Calculated properties

InGeTe₃, two-dimensional crystal by rSCAN => ionization potential 5.6 eV
face-centered cubic elemental rhodium, Hᵢ⁰, 27-atom cell, from the pure elements by DFT-PBEsol => defect formation energy 0.1 eV
BiIn₅Mg₂ [#55], V_Mg⁰, 32-atom cell by SG4 => density of states within about 0.4 eV of the Fermi level 0.454 states/eV per atom
Al₆Co₅Ir [#65], (010) face, 12.1 Å film by HISS => density of states within about 0.2 eV of the Fermi level 0.217 states/eV per atom